{"formula": "(3 NH2 + 1 NH3) per 4 top Al atoms on AlN(0001)", "case": "reaction N-H* + HfCl4 → N-HfCl3* + HCl, 1.00 nm² cell, gas at 10 Pa", "xc": "transition-state theory on r2SCAN+rVV10", "remark": "not checked against measurements; the polar slab has an unscreened field", "E_a for desorption of the gaseous product (Arrhenius, 250 °C) [eV]": 0.37, "base-10 logarithm of the Arrhenius A factor for release of the gaseous product from the surface, in s⁻¹, at 250 °C": 14.8, "log10 of the rate coefficient for desorption of the gaseous product in s⁻¹ at 250 °C": 11.3}
{"formula": "hydroxylated m-ZrO2(-111) with 4.5 bridging OH/nm²", "case": "reaction O-H* + HfCp(OMe)3 → O-Hf(OMe)3* + CpH (HfCp(OMe)3 = (cyclopentadienyl)trimethoxohafnium), 1.33 nm² cell, gas at 10 Pa", "xc": "transition-state theory on optB88-vdW//r2SCAN+rVV10", "remark": "not checked against measurements", "E_a for desorption of the gaseous product (Arrhenius, 250 °C) [eV]": 0.64, "log10 of the rate coefficient for desorption of the gaseous product in s⁻¹ at 250 °C": 9.7}
{"formula": "amorphous Si3N4 with 4.3 NH2 and 4.3 NH per nm²", "case": "reaction Mo(MeCp)(CO)2(NO) → Mo(MeCp)(CO)(NO)* + CO (Mo(MeCp)(CO)2(NO) = dicarbonyl(methylcyclopentadienyl)(nitrosyl)molybdenum), 1.16 nm² cell, gas at 10 Pa", "xc": "transition-state theory on HSE06-D3(BJ)//r2SCAN+rVV10", "remark": "not checked against measurements; its edge-sharing tetrahedra may be unusually reactive; one patch of a glass that a learned potential made; the slab has a lower form", "E_a for desorption of the gaseous product (Arrhenius, 250 °C) [eV]": 0.11, "log10 of the rate coefficient for desorption of the gaseous product in s⁻¹ at 250 °C": 12.8}
{"formula": "a-Al2O3 with an OH site density of 7.2 sites/nm²", "case": "reaction O-H* + AlMe3 → O-AlMe2* + CH4 (AlMe3 = trimethylaluminium) at a full inhibitor layer of acetic acid (bound by AcOH + OH* → C2H3O2* + H2O; 5.4 per nm²), less one molecule per cell,, 1.11 nm² cell, gas at 10 Pa", "xc": "transition-state theory on optB88-vdW//r2SCAN+rVV10", "remark": "not checked against measurements; one patch of a glass that a learned potential made; the reference layer relaxed to a lower form; the slab has a lower form; with estimated vibrations", "E_a for desorption of the gaseous product (Arrhenius, 250 °C) [eV]": 0.06, "log10 of the rate coefficient for desorption of the gaseous product in s⁻¹ at 250 °C": 12.5}
{"formula": "Cu2O(100) with 5.6 bridging OH per nm² (a model of copper's native oxide)", "case": "reaction O-H* + WCl5 → O-WCl4* + HCl, 1.43 nm² cell, gas at 10 Pa", "xc": "transition-state theory on optB88-vdW//r2SCAN+rVV10", "remark": "not checked against measurements; a lower, reacted state exists; with estimated vibrations", "E_a for desorption of the gaseous product (Arrhenius, 250 °C) [eV]": 0.34, "log10 of the rate coefficient for desorption of the gaseous product in s⁻¹ at 250 °C": 11.6}
{"formula": "SiOCH model surface of methylated a-SiO2 (2.8 Si-CH3/nm², 1.4 OH/nm²)", "case": "reaction O-H* + SiHCl3 → O-SiHCl2* + HCl, 1.45 nm² cell, gas at 10 Pa", "xc": "transition-state theory on HSE06-D3(BJ)//r2SCAN+rVV10", "remark": "not checked against measurements; one patch of a glass that a learned potential made; the slab may have a lower form", "E_a for desorption of the gaseous product (Arrhenius, 250 °C) [eV]": 0.18, "log10 of the rate coefficient for desorption of the gaseous product in s⁻¹ at 250 °C": 12.3}
{"formula": "a-HfO2 with an OH site density of 6.7 sites/nm²", "case": "reaction O-H* + Ru(EtCp)2 → O-Ru(EtCp)* + EtCpH (Ru(EtCp)2 = bis(ethylcyclopentadienyl)ruthenium) at a full inhibitor layer of butanethiol (bound by BuSH + OH* → C4H9S* + H2O; 3.3 per nm²), less one molecule per cell,, 1.19 nm² cell, gas at 10 Pa", "xc": "transition-state theory on rev-vdW-DF2//r2SCAN+rVV10", "remark": "not checked against measurements; one patch of a glass that a learned potential made; with estimated vibrations", "E_a for desorption of the gaseous product (Arrhenius, 250 °C) [eV]": 1.54, "log10 of the rate coefficient for desorption of the gaseous product in s⁻¹ at 250 °C": 3.8}
{"formula": "a-Ta2O5 with an OH site density of 4.7 sites/nm²", "case": "reaction O-H* + Ru(acac)3 → O-Ru(acac)2* + Hacac (Ru(acac)3 = tris(acetylacetonato)ruthenium), 1.27 nm² cell, gas at 10 Pa", "xc": "transition-state theory on r2SCAN+rVV10", "remark": "not checked against measurements; one patch of a glass that a learned potential made; the slab has a lower form", "E_a for desorption of the gaseous product (Arrhenius, 250 °C) [eV]": 1.67, "base-10 logarithm of the Arrhenius A factor for release of the gaseous product from the surface, in s⁻¹, at 250 °C": 18.3, "log10 of the rate coefficient for desorption of the gaseous product in s⁻¹ at 250 °C": 2.2}
{"formula": "clean C54-TiSi2(001)", "case": "reaction [C4H9S]* + MoCl5 → Cl* + [C4H9S]MoCl4 at a full inhibitor layer of butanethiol (bound by BuSH → C4H9S* + H*; 5.1 per nm²), 1.57 nm² cell, gas at 10 Pa", "xc": "transition-state theory on optB88-vdW//r2SCAN+rVV10", "remark": "not checked against measurements; each molecule is taken to wait as the bound ion; other bonds change too; the slab has a lower form; with estimated vibrations", "E_a for desorption of the gaseous product (Arrhenius, 400 °C) [eV]": 1.72, "log10 of the rate coefficient for desorption of the gaseous product in s⁻¹ at 400 °C": 8.3}
{"formula": "wurtzite-structure (B4) CoO(0001) with 5.7 bridging OH per nm², standing in for the native oxide of cobalt", "case": "reaction [C6H6N]* + Hf(NMe2)4 → NMe2* + [C6H6N]Hf(NMe2)3 (Hf(NMe2)4 = tetrakis(dimethylamido)hafnium) at a full inhibitor layer of aniline (bound by aniline + OH* → C6H6N* + H2O; 3.6 per nm²), less one molecule per cell,, 1.40 nm² cell, gas at 10 Pa", "xc": "transition-state theory on optB88-vdW//r2SCAN+rVV10", "remark": "not checked against measurements; in the adsorbed product the ligand only bridges to the surface; this method nearly closes the oxide's gap; with estimated vibrations", "E_a for desorption of the gaseous product (Arrhenius, 250 °C) [eV]": 1.36, "log10 of the rate coefficient for desorption of the gaseous product in s⁻¹ at 250 °C": 7.9}
{"formula": "a-TiO2 with an OH site density of 4.1 sites/nm²", "case": "reaction OH* + AcOH → OAc* + H2O (AcOH = acetic acid), 1.46 nm² cell, gas at 10 Pa", "xc": "transition-state theory on r2SCAN+rVV10", "remark": "not checked against measurements; one patch of a glass that a learned potential made", "E_a for desorption of the gaseous product (Arrhenius, 250 °C) [eV]": 0.44, "base-10 logarithm of the Arrhenius A factor for release of the gaseous product from the surface, in s⁻¹, at 250 °C": 16.7, "log10 of the rate coefficient for desorption of the gaseous product in s⁻¹ at 250 °C": 12.4}
{"formula": "native oxide of molybdenum, modeled as amorphous MoO3 with 4.1 OH per nm²", "case": "reaction O-H* + Mo(NtBu)2(NMe2)2 → O-Mo(NtBu)2(NMe2)* + HNMe2 (Mo(NtBu)2(NMe2)2 = bis(tert-butylimido)bis(dimethylamido)molybdenum), 1.46 nm² cell, gas at 10 Pa", "xc": "transition-state theory on HSE06-D3(BJ)//r2SCAN+rVV10", "remark": "not checked against measurements; an upper limit; one patch of a glass that a learned potential made", "E_a for desorption of the gaseous product (Arrhenius, 250 °C) [eV]": 0.63, "log10 of the rate coefficient for desorption of the gaseous product in s⁻¹ at 250 °C": 11.3}
{"formula": "amorphous WO3, OH coverage 4.1 nm⁻² (native WOx model)", "case": "reaction O-H* + HfCp(NMe2)3 → O-Hf(C5H5)(NMe2)2* + HNMe2 (HfCp(NMe2)3 = (cyclopentadienyl)tris(dimethylamido)hafnium), 1.46 nm² cell, gas at 10 Pa", "xc": "transition-state theory on HSE06-D3(BJ)//r2SCAN+rVV10", "remark": "not checked against measurements; an upper limit; one patch of a glass that a learned potential made", "E_a for desorption of the gaseous product (Arrhenius, 250 °C) [eV]": 0.65, "log10 of the rate coefficient for desorption of the gaseous product in s⁻¹ at 250 °C": 12.3}
{"formula": "clean Cu(111)", "case": "reaction [C4H9O3P]H* + Hf(NEtMe)4 → [C4H9O3P]Hf(NEtMe)3* + HNEtMe (Hf(NEtMe)4 = tetrakis(ethylmethylamido)hafnium) at a full inhibitor layer of butylphosphonic acid (bound by BuPO3H2 → PC4H10O3* + ½ H2; 5.4 per nm²), less one molecule per cell,, 1.48 nm² cell, gas at 10 Pa", "xc": "transition-state theory on rev-vdW-DF2//r2SCAN+rVV10", "remark": "not checked against measurements; a chelated product may be lower; a product has no bond to the surface, and might desorb; the reference layer relaxed to a lower form; the separated products may be too high; with estimated vibrations", "E_a for desorption of the gaseous product (Arrhenius, 250 °C) [eV]": 0.74, "log10 of the rate coefficient for desorption of the gaseous product in s⁻¹ at 250 °C": 7.8}
{"formula": "pristine (100) surface of TiN", "case": "reaction [C6H5S]* + Ru(tmm)(CO)3 → [C6H5S]Ru(tmm)(CO)2* + CO (Ru(tmm)(CO)3 = tricarbonyl(trimethylenemethane)ruthenium) at a full inhibitor layer of benzenethiol (bound by PhSH → C6H5S* + ½ H2; 2.8 per nm²), 1.78 nm² cell, gas at 10 Pa", "xc": "transition-state theory on rev-vdW-DF2//r2SCAN+rVV10", "remark": "not checked against measurements; the separated products may be too high; with estimated vibrations", "E_a for desorption of the gaseous product (Arrhenius, 250 °C) [eV]": 0.70, "log10 of the rate coefficient for desorption of the gaseous product in s⁻¹ at 250 °C": 9.0}
{"formula": "a-InGaZnO4 with an OH site density of 6.9 sites/nm²", "case": "reaction [C4H9S]* + MoO2Cl2 → Cl* + [C4H9S]MoO2Cl at a full inhibitor layer of butanethiol (bound by BuSH + OH* → C4H9S* + H2O; 5.2 per nm²), 1.16 nm² cell, gas at 10 Pa", "xc": "transition-state theory on optB88-vdW//r2SCAN+rVV10", "remark": "not checked against measurements; one patch of a glass that a learned potential made; the slab has a lower form; with estimated vibrations", "E_a for desorption of the gaseous product (Arrhenius, 400 °C) [eV]": 0.91, "log10 of the rate coefficient for desorption of the gaseous product in s⁻¹ at 400 °C": 11.7}